Computed values

Ta-site Ge in amorphous Ta50Si20N30, average over sites
functional: r2SCAN meta-GGA
remark: not checked against measurements; a learned potential made the glass; only 2 sites gave a value; sites were chosen for an easy hop of the host's atom
barrier to hop into a neighbouring Ta vacancy: 0.82 eV

Ta-site Pd in amorphous TaC, average over sites
functional: r2SCAN meta-GGA
remark: not checked against measurements; a learned potential made the glass; some hops end in hardly any well; sites were chosen for an easy hop of the host's atom
barrier to hop into a neighbouring Ta vacancy: 0.87 eV